Relaxed structures from a DFT study of these cases:
- an O vacancy with added N near the interface of monoclinic HfO2(001) on amorphous SiO2
- an O vacancy near the interface of monoclinic HfO2(001) on amorphous SiO2

They can include metastable forms and reference structures, such as a clean host or a free molecule. Learned potentials proposed many of the starting structures, and made any amorphous part.

A periodic cell (Hf50NO177Si39, charge +4, net moment 1 μB), relaxed in r2SCAN:
267
Lattice="11.4649 0 0 0.1224 11.5557 0 0 0 26.6217" pbc="T T T"
O 7.987 8.815 0.029
O 10.553 1.867 0.108
O 0.566 4.113 0.148
O 2.88 8.681 0.145
O 3.518 11.394 0.125
O 6.709 5.156 0.217
O 9.704 5.384 0.349
N 6.328 6.333 0.3
O 1.256 6.779 0.269
O 0.601 9.351 0.545
O 2.815 2.329 0.602
Hf 5.703 11.342 0.639
O 7.466 0.155 0.709
Hf 10.027 9.038 0.945
Hf 3.134 6.777 1.204
Hf 0.78 2.232 1.275
Hf 9.17 0.738 1.381
Hf 4.598 3.109 1.57
Hf 8.315 4.539 1.588
Hf 0.064 5.564 1.591
Hf 6.923 7.992 1.641
Hf 2.401 10.138 1.574
O 1.2 0.321 1.801
O 8.32 2.614 1.752
O 5.762 9.594 1.767
O 3.675 4.922 1.852
O 10.575 7.33 2.037
O 10.127 10.639 2.417
O 5.404 1.395 2.468
O 0.82 3.81 2.624
O 7.752 6.214 2.578
O 3.201 8.333 2.599
O 10.797 1.708 2.737
O 6.325 3.985 2.664
O 8.532 8.661 2.69
O 1.665 6.25 2.788
O 3.86 10.889 2.829
O 9.993 4.916 2.93
O 3.443 2.789 3.247
O 5.666 7.418 3.198
O 8.148 0.545 3.294
O 1.222 9.723 3.297
Hf 7.084 2.227 3.677
Hf 4.812 9.274 3.742
Hf 0.308 11.525 3.689
Hf 2.553 4.581 3.789
Hf 9.423 6.992 3.766
Hf 3.946 0.964 4.111
Hf 8.636 10.307 4.118
Hf 10.811 3.261 4.203
Hf 6.25 5.636 4.159
Hf 1.714 7.94 4.199
O 1.904 0.737 4.443
O 6.621 9.933 4.417
O 8.796 3.017 4.471
O 4.283 5.286 4.509
O 11.199 7.441 4.59
O 5.851 1.272 5.065
O 1.27 3.586 5.14
O 8.173 5.903 5.113
O 10.524 10.524 5.067
O 3.612 8.221 5.158
O 11.103 1.464 5.331
O 6.547 3.76 5.331
O 8.919 8.362 5.337
O 2.032 6.036 5.405
O 4.356 10.68 5.366
O 3.565 2.009 5.925
O 10.443 4.432 5.875
O 5.902 6.638 5.948
O 8.239 11.256 5.92
O 1.323 8.926 5.965
Hf 1.564 1.695 6.33
Hf 8.425 4.034 6.343
Hf 6.245 10.916 6.327
Hf 3.894 6.318 6.396
Hf 10.799 8.585 6.383
Hf 9.862 0.388 6.744
Hf 5.301 2.714 6.741
Hf 0.721 5.03 6.825
Hf 7.65 7.313 6.807
Hf 3.09 9.62 6.793
O 8.948 2.225 7.113
O 6.676 9.087 7.096
O 2.102 11.393 7.053
O 4.362 4.514 7.151
O 11.299 6.835 7.258
O 6.176 0.996 7.664
O 1.618 3.315 7.722
O 10.849 10.233 7.667
O 8.527 5.615 7.757
O 3.967 7.904 7.771
O 0.063 1.252 7.944
O 4.745 10.473 7.949
O 6.973 3.588 7.972
O 2.405 5.871 8.04
O 9.305 8.164 7.997
O 8.795 0.066 8.508
O 4.259 2.401 8.543
O 11.104 4.664 8.613
O 2.009 9.269 8.592
O 6.608 6.992 8.653
Hf 7.881 1.852 8.92
Hf 1.052 11.086 8.908
Hf 3.302 4.162 8.985
Hf 5.631 8.774 8.971
Hf 10.191 6.495 9.09
Hf 4.668 0.567 9.313
Hf 0.12 2.851 9.395
Hf 9.345 9.799 9.373
Hf 7.062 5.171 9.455
Hf 2.448 7.474 9.467
O 2.67 0.24 9.656
O 7.353 9.537 9.696
O 9.602 2.41 9.875
O 5.046 4.864 9.87
O 0.48 7.069 9.948
O 11.248 10.082 10.235
O 6.561 0.832 10.259
O 2.014 3.113 10.299
O 8.941 5.357 10.389
O 4.376 7.712 10.414
O 0.425 0.958 10.541
O 7.298 3.278 10.53
O 5.117 10.208 10.528
O 2.77 5.564 10.65
O 9.61 7.946 10.668
O 4.285 1.57 11.094
O 8.943 10.961 11.107
O 2.074 8.74 11.2
O 11.248 3.781 11.292
O 6.676 6.072 11.498
Hf 2.279 1.152 11.553
Hf 9.188 3.615 11.618
Hf 7.043 10.486 11.599
Hf 4.678 5.881 11.665
Hf 11.447 8.341 11.706
Hf 6.098 2.19 11.816
Hf 10.577 0.028 11.87
Hf 1.586 4.477 12.002
Hf 3.939 9.43 11.978
O 7.431 8.75 12.322
O 2.963 11.038 12.286
Hf 8.325 7.031 12.393
O 4.938 3.831 12.509
O 1.504 7.206 12.61
O 10.889 9.881 12.743
O 9.606 1.674 12.819
O 7.191 0.681 12.881
O 2.508 2.833 12.88
O 7.581 3.088 13.047
O 0.69 0.649 13.14
O 9.387 4.945 13.076
O 10.4 7.153 13.115
O 4.094 7.661 13.053
O 5.438 10.508 13.1
O 3.185 5.419 13.236
O 0.551 5.094 13.534
O 4.748 1.557 13.632
Si 3.969 3.043 13.595
Si 8.214 1.724 13.684
Si 2.753 6.928 13.661
Si 10.574 5.692 13.906
Si 5.029 0.021 14.303
O 7.981 6.913 14.325
O 1.582 9.844 14.273
Si 0.829 11.311 14.499
O 3.85 3.541 15.07
O 2.332 7.436 15.122
O 3.92 10.971 15.102
O 10.79 11.046 15.088
O 8.176 1.704 15.293
O 6.147 0.245 15.415
O 8.941 9.086 15.445
O 10.463 5.473 15.487
Si 1.58 8.824 15.557
O 1.556 0.472 15.692
Si 8.148 7.681 15.738
O 11.486 8.611 15.876
Si 10.313 9.747 15.971
Si 6.87 1.407 16.279
Si 2.894 11.149 16.339
O 5.966 2.758 16.419
O 6.701 7.954 16.363
Si 4.586 3.625 16.511
O 2.357 9.651 16.724
O 4.756 5.208 16.762
O 8.917 6.851 16.916
Si 10.198 5.879 17.04
O 3.522 3.019 17.544
O 10.153 10.217 17.484
O 3.458 0.365 17.561
O 11.463 6.687 17.634
O 4.497 7.771 17.582
O 7.187 0.807 17.736
Si 6.009 8.363 17.756
O 2.498 6.064 17.932
Si 4.089 6.219 17.86
O 6.263 9.944 17.903
O 10.01 4.617 18.071
Si 3.095 1.723 18.394
O 1.517 1.695 18.685
Si 1.137 6.381 18.733
Si 7.018 11.1 18.752
O 6.56 7.678 19.135
Si 10.044 10.536 19.052
O 4.741 5.754 19.264
O 10.762 0.318 19.361
O 8.456 10.677 19.383
Si 10.689 4.325 19.548
O 0.64 5.115 19.608
O 3.996 1.769 19.717
O 1.341 7.663 19.681
Si 0.365 1.438 19.798
O 10.966 2.788 19.914
O 10.742 9.347 19.914
O 5.973 11.435 19.934
Si 6.008 6.426 19.993
O 7.199 5.353 20.157
Si 0.723 8.895 20.492
O 1.815 10.105 20.461
Si 4.814 0.819 20.727
O 9.714 4.859 20.726
O 1.139 0.992 21.179
Si 8.255 5.037 21.335
O 5.439 6.813 21.482
O 3.655 0.016 21.568
O 5.782 1.734 21.64
Si 2.18 11.251 21.558
O 7.715 3.68 22.101
O 5.144 4.203 22.14
O 0.537 8.486 22.067
O 8.279 6.346 22.335
Si 6.251 3.046 22.416
Si 5.089 5.746 22.633
O 1.714 10.646 23.028
O 3.7 5.951 23.408
Si 0.77 9.361 23.39
Si 7.548 6.732 23.722
O 6.189 5.889 23.825
O 6.202 2.57 23.998
O 10.812 9.825 24.009
O 7.208 8.272 24.101
O 10.224 0.76 24.337
O 11.409 3.058 24.451
O 8.322 10.536 24.512
O 1.388 8.437 24.594
O 3.707 1.615 24.74
O 2.07 4.593 24.732
O 11.087 5.621 24.749
Si 9.864 10.834 24.794
Si 3.52 5.276 24.861
O 8.484 6.178 24.909
Si 5.024 2.552 25.064
Si 0.563 4.385 25.131
Si 11.184 1.673 25.202
Si 7.334 9.452 25.197
O 4.503 4.055 25.346
Si 9.899 6.312 25.583
O 1.21 1.12 25.704
O 5.984 10.196 25.672
Si 2.826 1.17 26.014
O 3.745 6.338 26.03
O 10.359 7.786 25.995
Si 1.383 8.293 26.177
O 9.998 10.811 26.437
O 5.446 1.999 26.564

A periodic cell (Hf50NO177Si39, charge +4, net moment 1 μB), relaxed in r2SCAN:
267
Lattice="11.4649 0 0 0.1224 11.5557 0 0 0 26.6217" pbc="T T T"
O 10.688 1.694 0.013
O 0.566 4.063 0.052
O 2.864 8.627 0.106
O 7.961 8.828 0.128
O 1.157 6.758 0.233
O 3.54 11.281 0.203
O 5.855 5.752 0.265
O 0.564 9.31 0.431
O 7.381 0.338 0.528
O 9.592 5.157 0.555
O 2.868 2.292 0.657
N 5.425 6.803 0.722
Hf 5.691 11.206 0.655
Hf 10.032 8.979 0.939
Hf 7.643 4.432 0.994
Hf 3.116 6.721 1.092
Hf 0.79 2.207 1.246
Hf 9.126 0.748 1.294
O 8.31 2.725 1.648
Hf 4.537 3.142 1.645
Hf 11.494 5.51 1.596
Hf 2.383 10.062 1.579
O 1.216 0.289 1.764
Hf 6.979 7.991 1.762
O 3.595 4.9 1.861
O 5.842 9.622 1.851
O 10.602 7.306 2.004
O 5.339 1.344 2.267
O 7.724 6.047 2.322
O 10.095 10.657 2.361
O 0.898 3.744 2.571
O 6.243 3.981 2.619
O 3.254 8.282 2.576
O 10.784 1.713 2.684
O 8.619 8.617 2.748
O 1.651 6.256 2.765
O 3.83 10.839 2.842
O 8.105 0.537 3.177
O 10.342 5.084 3.262
O 1.195 9.689 3.256
O 3.511 2.823 3.381
O 5.852 7.487 3.388
Hf 7.14 2.257 3.615
Hf 0.3 11.529 3.65
Hf 2.54 4.619 3.8
Hf 9.514 6.916 3.753
Hf 4.815 9.271 3.783
Hf 3.941 0.938 4.088
Hf 8.653 10.305 4.1
Hf 10.833 3.29 4.178
Hf 6.293 5.612 4.154
Hf 1.735 7.92 4.18
O 1.905 0.726 4.412
O 8.816 2.989 4.444
O 6.64 9.962 4.422
O 4.3 5.345 4.471
O 11.219 7.505 4.583
O 5.866 1.286 4.96
O 10.531 10.52 5.032
O 1.281 3.589 5.135
O 8.189 5.888 5.057
O 3.631 8.214 5.166
O 11.123 1.434 5.311
O 6.562 3.75 5.288
O 2.038 6.039 5.399
O 8.94 8.351 5.365
O 4.374 10.677 5.37
O 8.258 11.291 5.877
O 3.584 1.923 5.951
O 10.458 4.335 5.952
O 5.939 6.568 5.993
O 1.348 8.923 5.954
Hf 1.566 1.682 6.318
Hf 8.44 4.021 6.334
Hf 6.272 10.915 6.313
Hf 3.92 6.315 6.39
Hf 10.815 8.586 6.38
Hf 9.881 0.391 6.726
Hf 5.305 2.706 6.704
Hf 0.73 5.014 6.829
Hf 7.677 7.317 6.788
Hf 3.097 9.615 6.8
O 2.097 11.381 7.045
O 8.942 2.209 7.099
O 4.342 4.484 7.111
O 6.692 9.091 7.086
O 11.3 6.82 7.238
O 6.19 1.003 7.624
O 1.636 3.298 7.719
O 8.544 5.614 7.726
O 10.864 10.241 7.654
O 3.986 7.899 7.772
O 0.07 1.254 7.937
O 6.98 3.592 7.948
O 4.763 10.474 7.947
O 2.424 5.867 8.037
O 9.327 8.163 8.015
O 8.796 0.056 8.493
O 4.299 2.41 8.543
O 11.143 4.673 8.633
O 2.026 9.268 8.599
O 6.644 7.005 8.663
Hf 7.888 1.85 8.903
Hf 1.06 11.085 8.905
Hf 3.315 4.154 8.979
Hf 5.649 8.775 8.969
Hf 10.204 6.493 9.089
Hf 4.678 0.568 9.3
Hf 0.136 2.848 9.393
Hf 7.074 5.174 9.433
Hf 9.357 9.802 9.371
Hf 2.463 7.465 9.467
O 2.679 0.257 9.641
O 7.369 9.54 9.7
O 9.611 2.413 9.856
O 5.057 4.88 9.854
O 0.49 7.079 9.941
O 6.571 0.832 10.243
O 11.258 10.076 10.233
O 2.029 3.115 10.301
O 8.952 5.338 10.354
O 4.392 7.716 10.416
O 0.436 0.956 10.539
O 7.302 3.277 10.514
O 5.13 10.21 10.526
O 2.782 5.565 10.652
O 9.618 7.929 10.693
O 4.299 1.564 11.094
O 8.96 10.961 11.112
O 2.084 8.725 11.21
O 11.258 3.775 11.294
Hf 2.293 1.159 11.549
O 6.693 6.074 11.505
Hf 9.195 3.617 11.597
Hf 7.054 10.49 11.597
Hf 4.694 5.886 11.662
Hf 11.454 8.328 11.716
Hf 6.108 2.195 11.805
Hf 10.597 0.023 11.875
Hf 1.593 4.483 12.01
Hf 3.955 9.43 11.976
O 7.431 8.757 12.335
O 2.963 11.031 12.265
Hf 8.33 7.04 12.418
O 4.953 3.839 12.505
O 1.511 7.187 12.61
O 10.919 9.878 12.749
O 9.622 1.673 12.809
O 7.201 0.685 12.874
O 2.527 2.84 12.883
O 7.597 3.09 13.033
O 9.379 4.964 13.046
O 0.717 0.663 13.142
O 4.101 7.664 13.058
O 5.442 10.521 13.099
O 3.195 5.421 13.244
O 10.413 7.155 13.153
O 0.545 5.075 13.547
O 4.771 1.575 13.639
Si 3.986 3.059 13.601
Si 8.231 1.727 13.672
Si 2.76 6.931 13.665
Si 10.566 5.673 13.913
Si 5.053 0.037 14.304
O 1.603 9.861 14.291
O 7.996 6.929 14.36
Si 0.861 11.334 14.506
O 3.866 3.562 15.079
O 2.332 7.447 15.125
O 3.943 11.011 15.115
O 10.816 11.085 15.081
O 8.2 1.709 15.283
O 6.183 0.241 15.412
O 8.989 9.121 15.399
O 10.405 5.392 15.485
Si 1.606 8.845 15.577
O 1.578 0.485 15.713
Si 8.213 7.723 15.751
O 11.517 8.67 15.946
Si 10.332 9.798 15.97
Si 6.895 1.414 16.269
O 5.987 2.759 16.395
O 6.793 8.029 16.421
Si 2.923 11.168 16.358
Si 4.614 3.628 16.515
O 2.413 9.659 16.733
O 4.829 5.2 16.792
O 9.036 6.931 16.924
Si 10.25 5.87 17.036
O 0.168 6.561 17.503
O 10.096 10.292 17.467
O 3.466 0.381 17.596
O 3.561 3.023 17.565
O 4.581 7.771 17.621
O 7.196 0.85 17.745
Si 6.063 8.433 17.791
Si 4.225 6.211 17.921
O 6.216 10.027 17.939
O 2.644 6.02 18.06
O 9.998 4.699 18.165
Si 3.099 1.742 18.42
O 1.517 1.722 18.701
Si 1.216 6.353 18.711
Si 7.004 11.167 18.781
Si 10.018 10.578 19.043
O 6.655 7.81 19.181
O 4.97 5.777 19.291
O 10.751 0.347 19.364
O 8.438 10.722 19.406
Si 10.72 4.372 19.616
O 0.684 5.135 19.633
O 1.317 7.694 19.588
Si 0.357 1.461 19.807
O 3.963 1.791 19.773
O 10.971 2.818 19.934
O 10.71 9.362 19.872
O 5.991 11.535 19.988
Si 6.161 6.549 20.053
O 7.416 5.582 20.3
Si 0.689 8.89 20.437
O 1.777 10.104 20.433
Si 4.765 0.835 20.789
O 9.831 4.893 20.874
O 1.116 0.988 21.191
Si 8.355 5.003 21.466
O 5.529 6.93 21.521
Si 2.127 11.223 21.555
O 3.729 11.539 21.585
O 5.637 1.736 21.814
O 7.743 3.555 21.935
O 5.228 4.303 22.006
O 0.504 8.432 21.999
Si 6.252 3.097 22.378
Si 5.03 5.81 22.563
O 8.326 6.048 22.75
O 1.631 10.587 23.007
O 3.551 6.01 23.144
Si 0.721 9.265 23.35
O 5.955 5.886 23.914
O 6.336 2.867 24.011
Si 7.42 6.508 23.996
O 10.755 9.634 24.02
O 10.388 0.574 24.284
O 7.308 8.086 24.282
O 11.438 2.914 24.366
O 1.645 4.903 24.358
Si 3.183 5.294 24.546
O 1.377 8.337 24.533
O 8.301 10.446 24.494
O 3.995 3.89 24.774
O 10.602 5.342 24.768
Si 9.859 10.722 24.77
Si 0.352 4.328 25.043
Si 11.355 1.519 25.118
Si 5.222 2.936 25.141
Si 7.348 9.374 25.254
O 4.452 1.472 25.409
O 8.063 5.844 25.388
O 1.477 1.114 25.528
O 5.959 10.056 25.684
Si 9.631 6.083 25.794
O 3.447 6.159 25.851
O 10.088 7.584 26.041
Si 3.015 1.12 26.119
Si 1.383 8.229 26.12
O 9.928 10.749 26.414
O 5.918 3.29 26.607

A periodic cell (Hf50NO177Si39, net moment 1 μB), relaxed in r2SCAN:
267
Lattice="11.4649 0 0 0.1224 11.5557 0 0 0 26.6217" pbc="T T T"
O 10.486 1.848 0.095
O 0.517 4.084 0.068
O 2.867 8.628 0.108
O 7.934 8.849 0.109
O 3.433 11.302 0.079
O 1.155 6.723 0.182
O 6.121 4.074 0.263
O 2.756 2.277 0.503
O 0.579 9.313 0.5
O 7.442 0.269 0.614
O 9.628 5.306 0.562
Hf 5.669 11.402 0.678
N 5.481 6.811 0.878
Hf 3.455 6.746 1.032
Hf 10.002 9.031 0.975
Hf 0.766 2.236 1.226
Hf 7.686 4.532 1.228
Hf 9.106 0.817 1.398
Hf 4.689 3.169 1.369
Hf 2.398 10.098 1.547
Hf 0.116 5.586 1.594
O 3.519 4.822 1.736
Hf 6.86 8.007 1.694
O 1.18 0.316 1.775
O 8.292 2.732 1.796
O 5.853 9.734 1.884
O 10.639 7.368 2.009
O 5.464 1.448 2.357
O 10.118 10.712 2.392
O 7.795 6.172 2.524
O 0.898 3.772 2.554
O 3.283 8.369 2.578
O 10.8 1.754 2.74
O 8.63 8.685 2.727
O 6.265 4.048 2.803
O 1.709 6.291 2.791
O 3.85 10.971 2.773
O 8.13 0.581 3.28
O 3.54 2.843 3.252
O 10.361 5.139 3.268
O 1.233 9.738 3.268
O 5.86 7.577 3.459
Hf 0.208 0.008 3.652
Hf 7.131 2.319 3.673
Hf 2.614 4.605 3.698
Hf 9.495 6.976 3.725
Hf 4.83 9.362 3.738
Hf 3.972 1.049 4.037
Hf 1.771 7.942 4.137
Hf 8.667 10.323 4.093
Hf 10.854 3.355 4.163
Hf 6.321 5.694 4.17
O 1.932 0.785 4.412
O 8.845 3.054 4.5
O 4.315 5.405 4.457
O 6.656 10.023 4.453
O 11.237 7.563 4.573
O 5.868 1.324 5.03
O 10.544 10.556 5.044
O 1.307 3.633 5.109
O 8.223 5.935 5.141
O 3.649 8.255 5.16
O 11.144 1.471 5.339
O 4.375 10.729 5.347
O 6.591 3.793 5.375
O 2.056 6.081 5.411
O 8.95 8.392 5.377
O 3.594 2.037 5.917
O 1.364 8.982 5.925
O 8.277 11.306 5.924
O 10.495 4.374 5.978
O 5.952 6.609 6.042
Hf 1.588 1.737 6.29
Hf 10.851 8.621 6.346
Hf 6.28 10.961 6.296
Hf 8.475 4.06 6.35
Hf 3.924 6.36 6.371
Hf 9.903 0.419 6.712
Hf 5.317 2.75 6.714
Hf 3.109 9.655 6.748
Hf 0.773 5.064 6.791
Hf 7.702 7.347 6.795
O 2.137 11.446 7.044
O 8.964 2.236 7.129
O 4.362 4.535 7.131
O 6.717 9.127 7.103
O 11.314 6.857 7.237
O 10.88 10.278 7.645
O 6.21 1.047 7.656
O 1.653 3.352 7.716
O 8.576 5.651 7.783
O 4.004 7.955 7.767
O 4.781 10.52 7.933
O 0.098 1.291 7.951
O 7.012 3.628 7.993
O 2.444 5.919 8.041
O 9.35 8.193 8.037
O 8.823 0.081 8.521
O 4.284 2.435 8.545
O 2.007 9.299 8.511
O 11.159 4.71 8.633
O 6.663 7.032 8.685
Hf 7.91 1.874 8.905
Hf 5.665 8.807 8.945
Hf 1.087 11.113 8.88
Hf 3.321 4.21 8.976
Hf 10.231 6.515 9.076
Hf 4.703 0.598 9.286
Hf 0.162 2.894 9.376
Hf 7.101 5.206 9.441
Hf 9.38 9.832 9.359
Hf 2.495 7.554 9.457
O 2.706 0.251 9.67
O 7.392 9.531 9.729
O 9.636 2.44 9.869
O 5.094 4.893 9.861
O 0.53 7.104 9.924
O 11.26 10.125 10.206
O 6.591 0.837 10.252
O 2.026 3.173 10.306
O 8.965 5.382 10.415
O 4.43 7.732 10.396
O 0.459 0.99 10.547
O 7.331 3.292 10.538
O 5.135 10.23 10.514
O 2.828 5.6 10.64
O 9.689 7.918 10.733
O 4.318 1.612 11.077
O 2.111 8.842 11.112
O 8.967 10.955 11.139
O 11.254 3.862 11.268
Hf 2.313 1.206 11.533
O 6.714 6.113 11.526
Hf 9.215 3.624 11.598
Hf 4.708 5.917 11.634
Hf 7.06 10.454 11.606
Hf 0.116 8.251 11.714
Hf 6.131 2.19 11.796
Hf 10.751 11.533 11.834
Hf 3.855 9.464 11.905
Hf 1.556 4.587 12.038
Hf 8.416 7.024 12.381
O 7.53 8.754 12.376
O 3.028 11.142 12.36
O 5.006 3.847 12.491
O 1.464 6.877 12.573
O 11.001 9.834 12.715
O 9.639 1.652 12.8
O 7.21 0.663 12.882
O 2.538 2.884 12.851
O 4.007 7.714 13.012
O 0.698 0.659 13.146
O 7.607 3.069 13.053
O 9.358 4.928 13.104
O 5.461 10.498 13.09
O 10.487 7.067 13.176
O 3.288 5.392 13.277
Si 3.996 3.092 13.547
O 4.774 1.585 13.616
Si 2.715 6.884 13.597
Si 8.249 1.701 13.651
O 0.484 4.78 13.668
Si 10.593 5.581 13.948
Si 5.031 0.034 14.247
O 1.596 9.822 14.267
O 8.08 6.928 14.364
Si 0.835 11.293 14.465
O 3.882 3.517 15.057
O 2.288 7.4 15.075
O 3.93 11.006 15.089
O 10.788 11.041 15.052
O 8.201 1.672 15.275
O 6.138 0.235 15.395
Si 1.59 8.793 15.537
O 8.936 9.141 15.536
O 10.412 5.394 15.55
O 1.532 0.415 15.711
Si 8.225 7.68 15.765
O 11.499 8.643 15.932
Si 10.335 9.789 15.992
Si 6.888 1.38 16.236
Si 2.9 11.111 16.313
O 5.994 2.734 16.429
O 6.764 7.85 16.415
Si 4.602 3.581 16.488
O 2.417 9.594 16.694
O 4.782 5.157 16.78
O 9.049 6.938 16.982
Si 10.264 5.88 17.083
O 3.525 2.969 17.514
O 10.225 10.337 17.492
O 3.423 0.314 17.573
O 0.17 6.587 17.576
O 7.207 0.783 17.704
O 4.57 7.711 17.659
Si 6.081 8.32 17.784
Si 4.209 6.147 17.933
O 6.315 9.908 17.861
O 2.63 5.98 18.129
O 10.012 4.72 18.234
Si 3.077 1.688 18.372
O 1.5 1.698 18.691
Si 7.03 11.082 18.715
Si 1.218 6.379 18.781
Si 10.063 10.586 19.066
O 6.654 7.709 19.19
O 4.988 5.667 19.266
O 8.465 10.682 19.374
O 10.736 0.377 19.454
O 1.369 7.732 19.634
O 3.975 1.738 19.697
Si 10.713 4.398 19.695
O 0.657 5.199 19.735
Si 0.382 1.475 19.847
O 10.76 9.378 19.898
O 5.944 11.384 19.872
O 11.019 2.846 19.975
Si 6.147 6.448 20.067
O 7.394 5.478 20.345
Si 0.742 8.932 20.489
O 1.82 10.153 20.452
Si 4.822 0.794 20.688
O 9.802 4.864 20.954
O 1.183 1.024 21.207
O 5.846 1.727 21.506
O 5.468 6.837 21.499
O 3.681 0.007 21.566
Si 8.334 5.022 21.578
Si 2.197 11.26 21.591
O 5.204 4.205 21.983
O 0.555 8.495 22.044
O 7.739 3.607 22.164
Si 6.235 3.013 22.376
Si 5.03 5.708 22.576
O 8.31 6.188 22.73
O 1.715 10.624 23.026
O 3.549 5.858 23.141
Si 0.749 9.342 23.407
O 6.032 2.481 23.902
O 6.005 5.808 23.866
Si 7.389 6.592 24.018
O 10.777 9.819 23.954
O 10.111 0.713 24.323
O 7.102 8.156 24.269
O 11.293 2.979 24.412
O 1.696 4.776 24.412
O 8.274 10.406 24.487
O 3.495 1.426 24.569
Si 3.228 5.206 24.6
O 1.34 8.407 24.587
O 10.661 5.47 24.772
Si 9.799 10.773 24.797
Si 4.776 2.421 24.894
O 4.102 3.88 24.943
Si 0.326 4.369 25.081
Si 11.093 1.608 25.199
Si 7.267 9.415 25.293
O 8.112 6.015 25.358
O 1.108 1.025 25.665
O 5.933 10.199 25.708
O 3.518 6.236 25.763
Si 9.666 6.206 25.805
Si 2.741 1.07 25.966
O 10.123 7.719 26.008
Si 1.376 8.214 26.186
O 5.171 1.789 26.355
O 9.964 10.774 26.416
